| Crystal | System | Functional | Remark | Result |
|---|---|---|---|---|
| α-cristobalite SiO2(101) with 4.9 single silanols per nm² | N atom (in C8H26N4Zr; bonded to 2 C and Zr; one of 2 alike) of reacted Zr(NMe2)4 (turned into C8H26N4Zr (with H2 from the slab, on O)), coverage 0.61 per nm² | r²SCAN ΔSCF on r²SCAN+rVV10 geometries | not checked against measurements; other products may be lower | N 1s binding energy shift with respect to N bound to 2 C and one Zr in gas-phase TDMAZr 0.57 eV; ΔE_initial(N 1s) relative to N bonded to 2 C and Zr in Zr(NMe₂)₄(g) 1.12 eV; final-state (screening) part of the N 1s shift (relative to N bonded to 2 C and Zr in gaseous Zr(NMe2)4) -0.55 eV |
| Si (silicon) | (N_Si + Bi_Si) complex, charge 0, atom: N with 3 Si at 1.84 Å, part of the defect | HSE06 ΔSCF on r²SCAN geometries | such values missed their lab check; one k-point can split like atoms by about 0.3 eV | N 1s core-level binding energy shift relative to substitutional N on the Si site in charge state -1 0.40 eV |
| β-Si3N4(0001) with 6.0 NH2 and 6.0 NH per nm² | N atom (in H4NSi; bonded to 2 H and Si; accepting an H bond from N) of the adsorbed product of the step N-SiH2I* + NH3 → N-SiH2(NH2)* + HI (earlier: SiH2I2 binds at N-H and loses I as HI), coverage 0.67 per nm² | HSE06 ΔSCF on r²SCAN+rVV10 geometries | not checked against measurements; the product may have lower forms | N 1s chemical shift referenced to the nitrogen atom bonded to 3 H in the free NH₃ molecule -2.28 eV |
| GaN (gallium nitride) | Y_Ga center, charge 0, atom: N with 3 Ga at 1.91 to 1.92 Å and 1 Y at 2.18 Å, 2.2 Å from the defect | r²SCAN ΔSCF | such values missed their lab check | ΔBE(N 1s) vs. defect-free bulk -0.58 eV; initial-state contribution to the N 1s core-level shift relative to the perfect crystal -0.66 eV; ΔEB(N 1s) due to final-state effects (vs. the pristine host) 0.08 eV |